DFT results

Calculations on cubic ordered Zn0.25Cd0.75Se (P-43m, cubic) with GGA-PBE yield a CBM effective mass of 0.06 m_e.
Calculations on MoTi2N3 (P-3m1) with GGA-PBE yield a lowest q = 0 optical phonon frequency ν_opt (minus sign if imaginary) of 139.6 cm⁻¹.
With DFT-LDA, we obtain for ScZnInO4 (R3m) an average volume per atom of 12.3 Å³ per atom.
Calculations on rhombohedral AgSbS2 (R-3, rhombohedral) with PET-MAD-S 1.6 (machine-learned potential) yield a C44 of 13.92 GPa, a Poisson's ratio (Voigt–Reuss–Hill average) of 0.310, a longitudinal wave velocity of the polycrystalline aggregate of 2.942 km s⁻¹, an isotropic aggregate VS of 1.543 km s⁻¹ and a Debye temperature derived from elastic moduli of 179.4 K.
With GGA-PBEsol, we obtain for orthorhombic HfZr2SiO8 (Pmmm, orthorhombic) a calculated smallest valence-to-conduction band gap at the same k-point of 1.638 eV.
With PET-OMat-S (machine-learned potential), we obtain for orthorhombic ordered AgCl0.6I0.4 (Immm, orthorhombic) (+2% isotropic strain within the (001) plane) an average volume per atom of 25.2 Å³ per atom.
Calculations on B2AlAsSb2 (P3m1) with DFT-LDA yield a calculated smallest valence-to-conduction band gap at the same k-point of 1.483 eV.
With PET-OMAD-S (machine-learned potential), we obtain for tetragonal Mg2CdPI2Cl (P4/mmm, tetragonal) (uniaxial [001] strain of -2%) an average volume per atom of 25.4 Å³ per atom.